Ag4Ni2O9Te2 [No. 8], temperature: 300
functional: Boltzmann equation in PET-OMat, on a structure that the potential relaxed and DFT didn't
κC/(κP + κC) at 300 K (phonon BTE, ML potential): 32.19 %
4ph share of the total scattering rate of heat-carrying phonons at 300 K (phonon BTE with an ML potential): 16.8 %
Λ at κ_cum/κL = 0.5 (MLP-based phonon BTE, 300 K): 2.9 nm
lattice thermal conductivity along the a axis at 300 K from the Boltzmann transport equation with a machine learning interatomic potential: 1.25 W/(m·K)
κph,b (300 K, MLIP + BTE): 1.12 W/(m·K)
c-axis lattice thermal conductivity at 300 K from the Boltzmann transport equation with a machine-learned potential: 0.59 W/(m·K)

Cu3ScSe3 [No. 148], temperature: 300
functional: Boltzmann equation in r²SCAN+rVV10
r2SCAN BTE mode-averaged phonon linewidth normalized by frequency at 300 K: 10.29 %

O38TiW18 [No. 143]
functional: DFT (r2SCAN)
atomic volume: 10.9 Å³/atom

LuScSe2 [P4/mmm]
functional: DFT (PBEsol)
atomic volume: 20.6 Å³/atom

N3O13Ti10 [No. 8]
functional: DFT (r2SCAN)
polarization-dependent reflectance difference (555 nm): 10 points

LiNa2Nb2O6Ta [No. 194]
functional: DFT (r2SCAN)
net magnetic moment μ: 0.00 μB per atom

Li3O8Ti4 [No. 115]
functional: DFT (r2SCAN)
atomic volume: 9.2 Å³/atom

As2Ga2Mg [No. 166], (10-14) facet
functional: DFT (r2SCAN)
surface energy: 0.51 J/m2

CoNi4Si8Zn2 [No. 12], without spin polarization
functional: DFT (r2SCAN)
atomic volume: 13.1 Å³/atom

Ba3O12Sc2SrTa2 [No. 11]
functional: DFT (r2SCAN)
optical permittivity ε_opt: 4.49
lowest optical phonon frequency ω_opt(Γ): -30 cm^-1
top of the phonon spectrum at Γ with the LO–TO correction applied: 835 cm^-1
smallest principal static dielectric constant: 40.8

Gd2Si2O7 [Fd-3m], (110) surface
functional: DFT (r2SCAN)
surface energy: 0.83 J/m2

BeCu2GeS4 [No. 121]
functional: hybrid DFT (HSE06)
calculated lowest direct bandgap: 1.73 eV
calculated fundamental gap including spin–orbit effects: 1.64 eV
mass per unit volume: 4.03 g/cm³
energy above the convex hull of competing phases: 18 meV atom⁻¹